{"compound": "non-crystalline InGaZnO4 formed by cooling at 270 kelvin per picosecond", "system": "H atom (neighbours In at 1.72 Å (which has 4 O); nearest O at 2.83 and 2.93 Å) at interstitial H (charge -1; as H on metal; nearest metals In at 1.7 Å, Zn at 3.0 Å, Ga at 3.2 Å, Zn at 3.4 Å and Zn at 3.5 Å)", "method": "HSE06 on r2SCAN geometries", "remark": "such values missed their lab check, which had only other elements; a learned potential made the glass; usually not the lowest form at this charge", "quadrupole coupling C_Q of ²H [MHz]": 0.062, "field-gradient asymmetry η": 0.02}
{"compound": "amorphous mixed oxide of indium, gallium and zinc in the atomic proportions 2:1:1", "system": "H atom (of a hydroxyl; nearest O at 0.981 and 2.04 Å; its O has In at 2.15 Å (which has 5 O), In at 2.25 Å (5 O), In at 2.35 Å (4 O)) at interstitial H (charge -1; as a hydroxyl; nearest metals In at 2.5 Å, In at 2.7 Å, Zn at 2.7 Å, In at 2.8 Å and Ga at 3.0 Å)", "method": "HSE06 on r2SCAN geometries", "remark": "such values missed their lab check, which had only other elements; a learned potential made the glass; metals trap two of the electrons, and in HSE06 such forms are almost never as stable as charge +1; includes a lasting rearrangement of the glass", "quadrupole coupling C_Q of ²H [MHz]": 0.250, "field-gradient asymmetry η": 0.06}
{"compound": "amorphous mixed oxide of indium, gallium and zinc in the atomic proportions 4:1:1", "system": "H atom (of a hydroxyl; nearest O at 0.972 and 2.37 Å; its O has In at 2.24 Å (which has 6 O), In at 2.25 Å (6 O), In at 2.46 Å (5 O)) at an O vacancy holding two H (charge +2; as one H on metal and a hydroxyl; the missing O was bonded to 4 In; nearest metals In at 2.1 Å, In at 2.2 Å, In at 2.3 Å, In at 2.7 Å and In at 3.6 Å)", "method": "LAK on r2SCAN geometries", "remark": "such values missed their lab check, which had only other elements; a learned potential made the glass; includes a lasting rearrangement of the glass", "quadrupole coupling C_Q of ²H [MHz]": 0.284, "field-gradient asymmetry η": 0.02}
{"compound": "amorphous In-Ga-Zn oxide (In:Ga:Zn = 4:2:3)", "system": "H atom (neighbours Ga at 1.58 Å (which has 3 O), Zn at 1.96 Å (3 O); nearest O at 2.59 and 2.81 Å) at an O vacancy holding one H (charge +1; as H on metal; the missing O was bonded to 1 In, 1 Ga and 2 Zn; nearest metals Ga at 1.7 Å, Zn at 2.1 Å, In at 2.5 Å, Zn at 2.8 Å and Zn at 3.5 Å)", "method": "DFT-r2SCAN", "remark": "such values missed their lab check, which had only other elements; a learned potential made the glass", "quadrupole coupling C_Q of ²H [MHz]": 0.073, "field-gradient asymmetry η": 0.26}
{"compound": "amorphous In-Zn oxide (In:Zn = 1:3)", "system": "H atom (neighbours Zn at 1.61 Å (which has 3 O), Zn at 1.92 Å (4 O); nearest O at 2.67 and 2.70 Å) at interstitial H (charge -1; as H on metal; nearest metals Zn at 1.6 Å, Zn at 1.9 Å, In at 2.7 Å, Zn at 2.9 Å and Zn at 2.9 Å)", "method": "HSE06 on r2SCAN geometries", "remark": "such values missed their lab check, which had only other elements; a learned potential made the glass; usually not the lowest form at this charge; includes a lasting rearrangement of the glass", "quadrupole coupling C_Q of ²H [MHz]": 0.051, "field-gradient asymmetry η": 0.47}
{"compound": "amorphous Ga-Zn oxide (Ga:Zn = 1:5)", "system": "H atom (of a hydroxyl; nearest O at 0.980 and 2.10 Å; its O has Zn at 1.97 Å (which has 4 O), Zn at 2.05 Å (4 O), Zn at 2.06 Å (4 O)) at interstitial H (charge -1; as a hydroxyl; nearest metals Zn at 2.5 Å, Zn at 2.6 Å, Zn at 2.7 Å, Zn at 3.0 Å and Zn at 3.0 Å)", "method": "DFT-r2SCAN", "remark": "such values missed their lab check, which had only other elements; a learned potential made the glass; it may ionize in a larger cell; metals trap two of the electrons, and in HSE06 such forms are almost never as stable as charge +1", "quadrupole coupling C_Q of ²H [MHz]": 0.254, "field-gradient asymmetry η": 0.02}
{"compound": "amorphous In-Ga-Zn oxide (In:Ga:Zn = 3:1:2)", "system": "H atom (neighbours Zn at 1.68 Å (which has 3 O), In at 1.84 Å (4 O); nearest O at 2.64 and 2.68 Å) at an O vacancy holding one H (charge +1; as H on metal; the missing O was bonded to 3 In and 1 Zn; nearest metals Zn at 1.7 Å, In at 2.2 Å, In at 2.5 Å, In at 2.6 Å and In at 3.4 Å)", "method": "DFT-r2SCAN", "remark": "such values missed their lab check, which had only other elements; a learned potential made the glass; includes a lasting rearrangement of the glass", "quadrupole coupling C_Q of ²H [MHz]": 0.058, "field-gradient asymmetry η": 0.53}
{"compound": "In-Zn-O in the amorphous phase (In:Zn at. ratio 5:1)", "system": "H atom (of a hydroxyl; nearest O at 1.014 and 1.53 Å; its O has In at 2.13 Å (which has 6 O), In at 2.42 Å (5 O), In at 2.50 Å (6 O), In at 2.62 Å (5 O)) at interstitial H (charge -1; as a hydroxyl; nearest metals In at 2.5 Å, In at 2.6 Å, In at 2.6 Å, In at 2.7 Å and In at 3.0 Å)", "method": "LAK on r2SCAN geometries", "remark": "such values missed their lab check, which had only other elements; a learned potential made the glass; it may ionize in a larger cell; metals trap two of the electrons, and in HSE06 such forms are almost never as stable as charge +1; includes a lasting rearrangement of the glass", "quadrupole coupling C_Q of ²H [MHz]": 0.151, "field-gradient asymmetry η": 0.04}
{"compound": "amorphous mixed oxide of indium, gallium and zinc in the atomic proportions 2:3:1", "system": "H atom (neighbours Zn at 1.62 Å (which has 3 O), Ga at 1.87 Å (5 O); nearest O at 2.42 and 2.45 Å) at interstitial H (charge -1; as H on metal; nearest metals Zn at 1.6 Å, Ga at 1.9 Å, Zn at 2.3 Å, Ga at 2.8 Å and Ga at 3.0 Å)", "method": "HSE06 on r2SCAN geometries", "remark": "such values missed their lab check, which had only other elements; a learned potential made the glass; usually not the lowest form at this charge", "quadrupole coupling C_Q of ²H [MHz]": 0.053, "field-gradient asymmetry η": 0.63}
{"compound": "amorphous mixed oxide of indium, gallium and zinc in the atomic proportions 3:2:1", "system": "H atom (of a hydroxyl; nearest O at 1.019 and 1.58 Å; its O has Ga at 1.87 Å (which has 4 O), In at 2.07 Å (6 O)) at interstitial H (charge +1; as a hydroxyl; nearest metals Ga at 2.4 Å, In at 2.6 Å, In at 2.9 Å, In at 2.9 Å and In at 3.1 Å)", "method": "DFT-r2SCAN", "remark": "such values missed their lab check, which had only other elements; a learned potential made the glass; includes a lasting rearrangement of the glass", "quadrupole coupling C_Q of ²H [MHz]": 0.152, "field-gradient asymmetry η": 0.12}
{"compound": "amorphous mixed oxide of indium, gallium and zinc in the atomic proportions 2:1:2", "system": "H atom (of a hydroxyl; nearest O at 1.004 and 1.65 Å; its O has Zn at 1.96 Å (which has 3 O), Ga at 1.96 Å (5 O), Zn at 2.24 Å (5 O)) at interstitial H (charge -1; as a hydroxyl; nearest metals Ga at 2.4 Å, Zn at 2.4 Å, Zn at 2.6 Å, Zn at 2.7 Å and Zn at 2.9 Å)", "method": "HSE06 on r2SCAN geometries", "remark": "such values missed their lab check, which had only other elements; a learned potential made the glass; metals trap two of the electrons, and in HSE06 such forms are almost never as stable as charge +1; includes a lasting rearrangement of the glass", "quadrupole coupling C_Q of ²H [MHz]": 0.183, "field-gradient asymmetry η": 0.08}
{"compound": "amorphous mixed oxide of indium, gallium and zinc in the atomic proportions 1:1:2", "system": "H atom (neighbours Ga at 1.60 Å (which has 3 O), In at 2.10 Å (4 O); nearest O at 2.83 and 2.84 Å) at an O vacancy holding one H (charge +1; as H on metal; the missing O was bonded to 1 In, 1 Ga and 1 Zn; nearest metals Ga at 1.6 Å, In at 2.1 Å, Zn at 2.4 Å, Zn at 3.2 Å and Zn at 3.3 Å)", "method": "HSE06 on r2SCAN geometries", "remark": "such values missed their lab check, which had only other elements; a learned potential made the glass", "quadrupole coupling C_Q of ²H [MHz]": 0.079, "field-gradient asymmetry η": 0.16}
{"compound": "amorphous In-Ga oxide (In:Ga = 1:2)", "system": "H atom (neighbours In at 1.75 Å (which has 5 O), In at 1.98 Å (4 O); nearest O at 2.38 and 2.54 Å) at interstitial H (charge -1; as H on metal; nearest metals In at 1.8 Å, In at 2.0 Å, Ga at 2.8 Å, In at 3.0 Å and In at 3.6 Å)", "method": "HSE06 on r2SCAN geometries", "remark": "such values missed their lab check, which had only other elements; a learned potential made the glass; usually not the lowest form at this charge; includes a lasting rearrangement of the glass", "quadrupole coupling C_Q of ²H [MHz]": 0.082, "field-gradient asymmetry η": 0.12}
{"compound": "amorphous mixed oxide of indium, gallium and zinc in the atomic proportions 1:2:1", "system": "H atom (neighbours Ga at 1.55 Å (which has 3 O); nearest O at 2.57 and 2.66 Å) at an O vacancy holding two H (charge 0; as two H on metals; the missing O was bonded to 1 In, 2 Ga and 1 Zn; nearest metals Ga at 1.8 Å, Ga at 2.1 Å, In at 2.1 Å, Zn at 2.6 Å and Zn at 3.6 Å)", "method": "HSE06 on r2SCAN geometries", "remark": "such values missed their lab check, which had only other elements; a learned potential made the glass", "quadrupole coupling C_Q of ²H [MHz]": 0.080, "field-gradient asymmetry η": 0.02}
{"compound": "In-Ga-O in the amorphous phase (In:Ga at. ratio 3:1)", "system": "H atom (of a hydroxyl; nearest O at 0.978 and 2.04 Å; its O has In at 2.17 Å (which has 5 O), In at 2.32 Å (6 O), In at 2.37 Å (6 O)) at interstitial H (charge -1; as a hydroxyl; nearest metals In at 2.6 Å, In at 2.7 Å, In at 2.8 Å, In at 2.9 Å and In at 3.1 Å)", "method": "HSE06 on r2SCAN geometries", "remark": "such values missed their lab check, which had only other elements; a learned potential made the glass; it may ionize in a larger cell; metals trap two of the electrons, and in HSE06 such forms are almost never as stable as charge +1", "quadrupole coupling C_Q of ²H [MHz]": 0.262, "field-gradient asymmetry η": 0.06}
{"compound": "amorphous In-Ga-Zn oxide (In:Ga:Zn = 10:1:1)", "system": "H atom (neighbours In at 1.89 Å (which has 5 O), In at 2.24 Å (4 O); nearest O at 2.71 and 2.80 Å) at an O vacancy holding two H (charge +2; as one H on metal and a hydroxyl; the missing O was bonded to 2 In, 1 Ga and 1 Zn; nearest metals In at 2.1 Å, Zn at 2.2 Å, In at 2.2 Å, Ga at 2.4 Å and Ga at 3.7 Å)", "method": "LAK on r2SCAN geometries", "remark": "such values missed their lab check, which had only other elements; a learned potential made the glass", "quadrupole coupling C_Q of ²H [MHz]": 0.033, "field-gradient asymmetry η": 0.49}
{"compound": "amorphous mixed oxide of indium, gallium and zinc in the atomic proportions 1:4:1", "system": "H atom (neighbours Ga at 1.56 Å (which has 4 O); nearest O at 2.45 and 2.48 Å) at an O vacancy holding one H (charge -1; as H on metal; the missing O was bonded to 3 Ga; nearest metals Ga at 1.5 Å, Ga at 1.6 Å, Ga at 2.1 Å, Ga at 2.7 Å and Ga at 3.4 Å)", "method": "HSE06 on r2SCAN geometries", "remark": "such values missed their lab check, which had only other elements; a learned potential made the glass; metals trap two of the electrons, and in HSE06 such forms are almost never as stable as charge +1", "quadrupole coupling C_Q of ²H [MHz]": 0.074, "field-gradient asymmetry η": 0.12}
{"compound": "Ga-Zn-O in the amorphous phase (Ga:Zn at. ratio 1:1)", "system": "H atom (neighbours Zn at 1.60 Å (which has 3 O), Zn at 1.86 Å (4 O); nearest O at 2.40 and 2.50 Å) at interstitial H (charge -1; as H on metal; nearest metals Zn at 1.6 Å, Zn at 1.9 Å, Ga at 2.2 Å, Ga at 3.0 Å and Ga at 3.1 Å)", "method": "DFT-r2SCAN", "remark": "such values missed their lab check, which had only other elements; a learned potential made the glass; usually not the lowest form at this charge", "quadrupole coupling C_Q of ²H [MHz]": 0.060, "field-gradient asymmetry η": 0.23}
{"compound": "amorphous In-Ga-Zn oxide (In:Ga:Zn = 5:1:6)", "system": "H atom (neighbours Ga at 1.59 Å (which has 3 O), In at 2.19 Å (3 O); nearest O at 2.68 and 2.76 Å) at an O vacancy holding one H (charge -1; as H on metal; the missing O was bonded to 1 In, 1 Ga and 1 Zn; nearest metals Ga at 1.6 Å, In at 2.2 Å, Zn at 2.9 Å, In at 3.3 Å and In at 3.5 Å)", "method": "LAK on r2SCAN geometries", "remark": "such values missed their lab check, which had only other elements; a learned potential made the glass; it may ionize in a larger cell; metals trap two of the electrons, and in HSE06 such forms are almost never as stable as charge +1", "quadrupole coupling C_Q of ²H [MHz]": 0.074, "field-gradient asymmetry η": 0.22}
{"compound": "a-Ga2O3", "system": "H atom (of a hydroxyl; nearest O at 0.974 and 2.04 Å; its O has Ga at 1.89 Å (which has 4 O), Ga at 1.95 Å (5 O)) at interstitial H (charge -1; as a hydroxyl; nearest metals Ga at 2.5 Å, Ga at 2.5 Å, Ga at 2.6 Å, Ga at 2.7 Å and Ga at 2.7 Å)", "method": "HSE06 on r2SCAN geometries", "remark": "such values missed their lab check, which had only other elements; a learned potential made the glass; metals trap two of the electrons, and in HSE06 such forms are almost never as stable as charge +1; includes a lasting rearrangement of the glass", "quadrupole coupling C_Q of ²H [MHz]": 0.267, "field-gradient asymmetry η": 0.10}
{"compound": "amorphous mixed oxide of indium, gallium and zinc in the atomic proportions 3:1:1", "system": "H atom (neighbours In at 1.86 Å (which has 5 O), In at 2.12 Å (5 O); nearest O at 2.46 and 2.62 Å) at interstitial H (charge -1; as H on metal; nearest metals In at 1.9 Å, In at 2.1 Å, In at 2.9 Å, In at 3.2 Å and In at 3.7 Å)", "method": "LAK on r2SCAN geometries", "remark": "such values missed their lab check, which had only other elements; a learned potential made the glass; usually not the lowest form at this charge; includes a lasting rearrangement of the glass", "quadrupole coupling C_Q of ²H [MHz]": 0.035, "field-gradient asymmetry η": 0.66}
{"compound": "amorphous mixed oxide of indium, gallium and zinc in the atomic proportions 1:3:2", "system": "H atom (of a hydroxyl; nearest O at 0.991 and 1.78 Å; its O has Ga at 2.05 Å (which has 5 O), In at 2.28 Å (5 O), In at 2.34 Å (6 O)) at interstitial H (charge +1; as a hydroxyl; nearest metals Ga at 2.4 Å, Zn at 2.6 Å, In at 2.6 Å, Ga at 2.7 Å and Zn at 2.9 Å)", "method": "LAK on r2SCAN geometries", "remark": "such values missed their lab check, which had only other elements; a learned potential made the glass", "quadrupole coupling C_Q of ²H [MHz]": 0.215, "field-gradient asymmetry η": 0.10}
{"compound": "In-Ga-O in the amorphous phase (In:Ga at. ratio 1:1)", "system": "H atom (of a hydroxyl; nearest O at 0.979 and 1.80 Å; its O has In at 2.17 Å (which has 6 O), In at 2.29 Å (7 O), In at 2.31 Å (5 O)) at interstitial H (charge -1; as a hydroxyl; nearest metals In at 2.4 Å, Ga at 2.5 Å, In at 2.5 Å, In at 2.7 Å and Ga at 3.0 Å)", "method": "DFT-r2SCAN", "remark": "such values missed their lab check, which had only other elements; a learned potential made the glass; metals trap two of the electrons, and in HSE06 such forms are almost never as stable as charge +1; includes a lasting rearrangement of the glass", "quadrupole coupling C_Q of ²H [MHz]": 0.247, "field-gradient asymmetry η": 0.08}
{"compound": "amorphous mixed oxide of indium, gallium and zinc in the atomic proportions 1:1:4", "system": "H atom (of a hydroxyl; nearest O at 1.015 and 1.50 Å; its O has Zn at 1.94 Å (which has 4 O), In at 2.06 Å (3 O)) at interstitial H (charge -1; as a hydroxyl; nearest metals Zn at 2.2 Å, Zn at 2.3 Å, In at 2.5 Å, Zn at 2.7 Å and Zn at 2.9 Å)", "method": "DFT-r2SCAN", "remark": "such values missed their lab check, which had only other elements; a learned potential made the glass; metals trap two of the electrons, and in HSE06 such forms are almost never as stable as charge +1; includes a lasting rearrangement of the glass", "quadrupole coupling C_Q of ²H [MHz]": 0.156, "field-gradient asymmetry η": 0.16}